With ωB97X-D3(BJ), we obtain for the reactant complex of the gas-phase abstraction TiBr4 + H → TiBr3 + HBr (doublet) a Ti-Br bond length (bond that breaks during the reaction) of 2.30 Å, a Mayer bond order of the Ti–Br bond broken in the reaction of 1.24, a d(H–Br) for the bond formed by the reaction of 3.78 Å and a H-Br MBO (bond formed on reaction) of 0.00.